Calculated properties

When neutral Vac(Ba) in Ba1 Nb4 O6 (P4/mmm, No. 123) (under barium-rich conditions) is calculated with DFT-r2SCAN, the unrelaxed defect formation energy is 4.98 eV and the total moment difference (final − initial) is 0.0 μB.

We ran DFT-r2SCAN on neutral Vac(Ge) in L12 Mn3Ge (Pm-3m, No. 221) (under germanium-rich conditions) (remark: ends as Mn on Ge's site beside a vacancy of Mn) and found that its unrelaxed defect formation energy is 3.14 eV and its total moment difference (final − initial) is 0.1 μB.

We ran DFT-r2SCAN on neutral Vac(Ti) in N1 Ti2 Zr1 (Cmmm, No. 65) (under titanium-rich conditions) and found that its unrelaxed defect formation energy is 4.25 eV and its total moment difference (final − initial) is 0.0 μB.

We ran DFT-r2SCAN on neutral Vac(As) in orthorhombic Ca3AsN (under arsenic-rich conditions) and found that its unrelaxed defect formation energy is 5.03 eV.